AlHF adsorbed on Al/Rh-terminated RhAl(110) by rev-vdW-DF2 (remark: a bond is so stretched that an adsorbate may be little more than its pieces) → shortest bond from adsorbate Al to surface Rh 2.38 Å, shortest bond from adsorbate Al to surface Al 2.92 Å, shortest bond from adsorbate H to surface Rh 1.64 Å, Al-F bond length within the adsorbate 1.66 Å